* PbCdSeTe (R3m): DD-PBE0 theoretical widest band gap in the vicinity of the Fermi level 1.788 eV, theoretical electronic gap between occupied and empty levels 1.788 eV
* InAl3N4 (R3m): RS-DDH theoretical widest band gap in the vicinity of the Fermi level 2.848 eV, theoretical electronic gap between occupied and empty levels 2.848 eV
* Hf3ZrO8 (C2/m), neutral O vacancy (V_O) (site 1 of 3), 36-atom simulation cell: hybrid DFT (HSE06) theoretical widest band gap in the vicinity of the Fermi level 3.161 eV, theoretical electronic gap between occupied and empty levels 1.944 eV
* GaAl3P2As2 (Cmm2): mTASK theoretical widest band gap in the vicinity of the Fermi level 2.418 eV, theoretical electronic gap between occupied and empty levels 2.418 eV